First-principles data

Formula & System & Theory & Remark & Log10 of the uptake rate on Cu(111) over that on SiO2 (150 °C) & Log10 of the uptake rate on Cu(111) over that on SiO2 (250 °C) & Log10 of the uptake rate on Cu(111) over that on SiO2 (350 °C) \\
\hline
clean Cu(111) vs. amorphous SiO$_2$ with 4.1 OH/nm² & initial uptake of HfI4 after the inhibitor pyridine (100 Pa; a layer with a one-molecule gap in each cell wherever it stays), precursor partial pressure 10 Pa & transition-state theory on rev-vdW-DF2//r2SCAN+rVV10 (no better than guessing on published processes) & this method missed its lab check on sticking probabilities; first steps on ideal surfaces, not a film's selectivity; one patch of a glass that a learned potential made; the reference surface relaxed to a lower form; the slab has a lower form; this approach missed its lab check on selectivity; uptake on Cu(111) may be too low & 0.0 & 0.0 & -0.8 \\